compound & space group & method & result \\
\hline
LaIrGe (lanthanum iridium germanide) & I4$_1$md & DFT (r2SCAN) & states at the Fermi level per eV per atom of its element (La 5d) 0.34; states at the Fermi level per eV per atom of its element (La 4f) 0.044; states at the Fermi level per eV per atom of its element (Ir 5d) 0.37; states at the Fermi level per eV per atom of its element (Ge 4s) 0.027; states at the Fermi level per eV per atom of its element (Ge 4p) 0.28 \\
Cs2LiNiF6 & C2/m & r2SCAN+U & theoretical least direct gap 1.23 eV \\
PbTiWO$_6$ (lead titanium tungsten oxide) & P$\bar{3}$1c & DFT (r2SCAN) & formation energy -2.47 eV per atom \\
intermetallic HgSn$_2$Bi$_2$ & C2/m & r2SCAN+rVV10 & reflectance (450 nm) 79 %; reflectance (550 nm) 81 %; reflectance (633 nm) 83 %; reflectance (650 nm) 83 % \\
SrMgPt2Ga & I-4m2 & DFT (r2SCAN) & states at the Fermi level per eV per atom of its element (Sr 4d) 0.36; states at the Fermi level per eV per atom of its element (Pt 5d) 0.23; states at the Fermi level per eV per atom of its element (Ga 4s) 0.079; states at the Fermi level per eV per atom of its element (Ga 4p) 0.58 \\
intermetallic HfPdZn$_4$ & P6/mmm & DFT (r2SCAN) & states at the Fermi level 0.26 per eV per atom \\
BaCaNi2Si2 & P4mm & r2SCAN+rVV10 & theoretical band gap 0.00 eV \\
PtAg$_3$Cl$_2$F$_6$ & C2/m & hybrid DFT (HSE06) & theoretical band gap 0.00 eV \\